amorphous-phase InGaZnO4, Zn atom (bonded to 4 O; 2.71 Å from the defect) at an O vacancy with one H 2.2 Å away (charge -1; as H on metal; the missing O was bonded to 1 Ga and 2 Zn; the metals nearest to the vacant site are Zn at 1.6 Å, Ga at 1.7 Å, Zn at 1.7 Å, Zn at 2.7 Å and Zn at 3.3 Å) by DFT (r2SCAN) (remark: not checked against measurements; a learned potential made the glass; it may ionize in a larger cell; metals trap two of the electrons, and in HSE06 such forms are almost never as stable as charge +1; without the cell's charged background, about 0.2 eV higher per unit of positive charge; with the core hole its sign may differ) → Zn 1s BE shift (initial state only) vs. mean Zn BE of the defect-free film 0.18 eV, initial-state zinc 1s core-electron binding energy minus that of the same atom without the defect 0.25 eV
amorphous In-Zn mixed oxide with a molar In-to-Zn ratio of 1:2, Zn atom (bonded to 4 O; 3.02 Å from the defect) at interstitial H (charge -1; as H on metal; nearest metals Zn at 1.7 Å, Zn at 1.8 Å, In at 2.9 Å, Zn at 3.0 Å and Zn at 3.2 Å) by DFT (r2SCAN) (remark: not checked against measurements; a learned potential made the glass; usually not the lowest form at this charge; without the cell's charged background, about 0.2 eV higher per unit of positive charge; with the core hole its sign may differ) → Zn 1s BE shift (initial state only) vs. mean Zn BE of the defect-free film 0.20 eV, initial-state zinc 1s core-electron binding energy minus that of the same atom without the defect -0.01 eV
non-crystalline In–Ga–Zn oxide with [In]:[Ga]:[Zn] = 3:2:1, Zn atom (bonded to 5 O; 3.73 Å from the defect) at interstitial H (charge -1; as H on metal; nearest metals Ga at 1.6 Å, Zn at 1.8 Å, Ga at 2.9 Å, Ga at 3.2 Å and In at 3.4 Å) by DFT (r2SCAN) (remark: not checked against measurements; a learned potential made the glass; usually not the lowest form at this charge; without the cell's charged background, about 0.2 eV higher per unit of positive charge; with the core hole its sign may differ) → Zn 1s BE shift (initial state only) vs. mean Zn BE of the defect-free film -0.19 eV, initial-state zinc 1s core-electron binding energy minus that of the same atom without the defect -0.05 eV
non-crystalline In–Ga–Zn oxide with [In]:[Ga]:[Zn] = 2:1:1, Zn atom (bonded to 5 O; 3.64 Å from the defect) at interstitial H (charge +1; as a hydroxyl; nearest metals Zn at 2.5 Å, In at 2.5 Å, Ga at 2.7 Å, In at 2.7 Å and In at 2.9 Å) by DFT (r2SCAN) (remark: not checked against measurements; a learned potential made the glass; includes a lasting rearrangement of the glass; without the cell's charged background, about 0.2 eV higher per unit of positive charge; with the core hole its sign may differ) → Zn 1s BE shift (initial state only) vs. mean Zn BE of the defect-free film -0.66 eV, initial-state zinc 1s core-electron binding energy minus that of the same atom without the defect -0.04 eV
non-crystalline In–Ga–Zn oxide with [In]:[Ga]:[Zn] = 5:1:3, Zn atom (bonded to 4 O; 3.92 Å from the defect) at an O vacancy holding two H (charge 0; as two H on metals; the missing O was bonded to 2 In, 1 Ga and 1 Zn; nearest metals Zn at 2.1 Å, Ga at 2.1 Å, In at 2.2 Å, In at 2.3 Å and In at 3.4 Å) by DFT (r2SCAN) (remark: not checked against measurements; a learned potential made the glass; with the core hole its sign may differ) → Zn 1s BE shift (initial state only) vs. mean Zn BE of the defect-free film -0.32 eV, initial-state zinc 1s core-electron binding energy minus that of the same atom without the defect -0.07 eV
amorphous Ga-Zn mixed oxide with a molar Ga-to-Zn ratio of 1:1, Zn atom (bonded to 4 O; to 5 O without the defect; 2.30 Å from the defect) at an O vacancy holding one H (charge +1; as H on metal; the missing O was bonded to 1 Ga and 2 Zn; nearest metals Zn at 2.0 Å, Ga at 2.1 Å, Zn at 2.3 Å, Ga at 2.9 Å and Ga at 3.2 Å) by DFT (r2SCAN) (remark: not checked against measurements; a learned potential made the glass; without the cell's charged background, about 0.2 eV higher per unit of positive charge; with the core hole its sign may differ) → Zn 1s BE shift (initial state only) vs. mean Zn BE of the defect-free film 0.68 eV, initial-state zinc 1s core-electron binding energy minus that of the same atom without the defect 0.65 eV
non-crystalline In–Ga–Zn oxide with [In]:[Ga]:[Zn] = 1:2:1, Zn atom (bonded to 4 O; 3.47 Å from the defect) at interstitial H (charge -1; as a hydroxyl; nearest metals Ga at 2.5 Å, Ga at 2.5 Å, Ga at 2.8 Å, In at 2.8 Å and In at 3.0 Å) by DFT (r2SCAN) (remark: not checked against measurements; a learned potential made the glass; it may ionize in a larger cell; metals trap two of the electrons, and in HSE06 such forms are almost never as stable as charge +1; includes a lasting rearrangement of the glass; without the cell's charged background, about 0.2 eV higher per unit of positive charge; with the core hole its sign may differ) → Zn 1s BE shift (initial state only) vs. mean Zn BE of the defect-free film 0.36 eV, initial-state zinc 1s core-electron binding energy minus that of the same atom without the defect -0.03 eV
amorphous In-Zn mixed oxide with a molar In-to-Zn ratio of 1:3, Zn atom (bonded to 4 O; 3.93 Å from the defect) at an O vacancy holding two H (charge +2; as one H on metal and a hydroxyl; the missing O was bonded to 1 In and 3 Zn; nearest metals In at 1.9 Å, Zn at 2.2 Å, Zn at 2.2 Å, Zn at 2.3 Å and In at 3.3 Å) by DFT (r2SCAN) (remark: not checked against measurements; a learned potential made the glass; without the cell's charged background, about 0.2 eV higher per unit of positive charge; with the core hole its sign may differ) → Zn 1s BE shift (initial state only) vs. mean Zn BE of the defect-free film 0.15 eV, initial-state zinc 1s core-electron binding energy minus that of the same atom without the defect -0.07 eV